{"compound": "Ti(CH2)(CH3)Cp2 adsorbed on N/Ti-terminated TiN(100)", "method": "rev-vdW-DF2", "minimum bond length from adsorbed-species carbon to surface titanium [Å]": 2.28, "longest Ti–C bond in the adsorbed species [Å]": 2.43, "d_max(C-C) within the adsorbate [Å]": 1.42}
{"compound": "CH3C adsorbed on Al-terminated γ-TiAl(110)", "method": "rev-vdW-DF2", "minimum bond length from adsorbed-species carbon to surface titanium [Å]": 2.08, "minimum bond length from adsorbed-species carbon to surface aluminum [Å]": 2.11, "length of the C–C bond in the adsorbed state [Å]": 1.54, "longest C–H bond in the adsorbed species [Å]": 1.11}
{"compound": "CH3CCH3 adsorbed on Si/Ti-terminated C54-TiSi2(131) (axes a < b < c)", "method": "rev-vdW-DF2", "minimum bond length from adsorbed-species carbon to surface titanium [Å]": 2.29, "minimum bond length from adsorbed-species hydrogen to surface titanium [Å]": 2.01, "minimum bond length from adsorbed-species carbon to surface silicon [Å]": 1.90, "longest C–H bond in the adsorbed species [Å]": 1.14, "d_max(C-C) within the adsorbate [Å]": 1.53}
{"compound": "pyrrole adsorbed on bare anatase TiO2(101)", "system": "adsorbed as the whole molecule, 0.86 per square nanometre", "method": "r2SCAN+rVV10", "min. d(C–Ti), adsorbate C to surface Ti [Å]": 2.75, "d_min(H···O) for N-H···O hydrogen bonds donated by the adsorbate [Å]": 2.11, "largest change in C–C bond distance upon adsorption [Å]": 0.012, "maximum adsorption-induced C–N bond length change [Å]": -0.010}